First-principles data

* Ti3Ni3Si2Ge (P-6, hexagonal), cell parameters taken from Ti3Pd3Si2Ge: r²SCAN nearest-neighbor distance averaged over all atoms 2.528 Å, average distance from the Ni site to its 4 nearest neighbors 2.471 Å
* Ba3FeSn2O9 (P-3m1, trigonal), at 10 GPa: sX-LDA calculated energy gap 0.00 eV
* La2VNiO6 (R-3, rhombohedral): r²SCAN (remark: not the ground state) cell length a 5.570 Å, unit-cell edge length c 13.16 Å, ρ_calc 6.809 g/cm³, nearest-neighbor distance averaged over all atoms 2.037 Å, smallest first-neighbour distance of lanthanum 2.412 Å, longest La–neighbour distance in the first coordination sphere 2.412 Å
* FeIr6Cu (P4/mmm, tetragonal): r2SCAN+SOC net magnetization 0.56 μ_B/atom
* Hf3InO (Cmcm): MACE-MPA-0 (machine-learned potential) incompressibility 137 GPa
* Na2WF6 (Immm): r²SCAN incompressibility 67 GPa
* B4NP2As (Pmm2, orthorhombic): HSE06 mean atomic volume 10.5 A^3/atom
* SnSi4Ge4C (Cm, monoclinic), under biaxial strain of +0.75% in the (100) plane: GFN1-xTB (tight binding) mean atomic volume 20.9 A^3/atom